First-principles data

Ge1 Na2 Zn1 [Cmcm] / r2SCAN / visible light transmittance of a film 10 nm thick: 17 % / localized surface plasmon resonance quality factor −ε<sub>1</sub>/ε<sub>2</sub> at 633 nm: 0.00 / reflectance (633 nm): 47 % / difference in %R between polarizations (λ = 633 nm): 12 points
Ca2 In1 N4 P1 [P2<sub>1</sub>] / Boltzmann equation in r2SCAN / relative coherence contribution to the lattice thermal conductivity at 300 K (BTE, r2SCAN): 3.19 % / ratio of maximum to minimum directional lattice thermal conductivity at 300 K from the Boltzmann transport equation with the r2SCAN functional: 1.32 / lattice thermal conductivity along the least conductive direction at 300 K (r2SCAN): 6.22 W/m-K / mean phonon Γ/ω at 300 K (r2SCAN BTE): 1.58 % / κ<sub>l</sub>,avg (300 K, phonon BTE, r2SCAN): 7.11 W/m-K
Ag2 S3 Si1 [P2<sub>1</sub>/c] / r2SCAN+rVV10 / bulk modulus B<sub>0</sub>: 47 GPa
In3 Mg4 [Immm] / r2SCAN / width of the energy window where the principal components of Re ε differ in sign: 0.00 eV / CIE 1976 a,b chroma: 1 / L*: 94 / CIELAB a*: -1 / b*: 1 / minimum plasma frequency over polarization directions: 7.58 eV